Crystal  Symmetry  System  Method  Result
Mg2SnS3O  Cm, monoclinic  -  r²SCAN  volume per atom 21.5 Å³ per atom
Ti2Pt2GeSi  R3m, rhombohedral  under biaxial strain of -2% in the (0001) plane  MGGAC  calculated E_gap 1.02 eV